Crystal  Symmetry  Case  measured  Theory  Result
Hf$_3$Ta$_2$Ge$_2$As$_2$  Pnma  -  -  r²SCAN  average volume per atom 17.7 Å³ per atom
silver tetrachlorogallate  P-42c  -  -  r2SCAN+rVV10  rigidity modulus 2 GPa; Young's modulus 5 GPa
ZnWN$_2$  R3m  (0001)-oriented surface  -  r²SCAN  surface formation energy 1.96 J m⁻²
CuAs2O4  P42/mbc  -  density = 4.49 g/cm³ (trippkeite, single crystal)  r2SCAN+U+rVV10  mass density 4.58 g cm⁻³; E$_{compound}$ − E$_{competing}$ phases -6 meV atom⁻¹